Crystal & Space group & Method & Result \\
\hline
ZrCoNi & Imma & DFT-r2SCAN & shear modulus G 70.6 GPa; elastic modulus 185 GPa; Poisson ratio (ν) 0.31; crystal density 8.36 g/cm³; modulus of hydrostatic compression 164 GPa; universal anisotropy index A^U 0.21 \\
Y2Ag & Pnma & DFT-r2SCAN & mean net atomic charge of Y from Bader analysis 1.32 e; mean net atomic charge of Ag from Bader analysis -2.65 e \\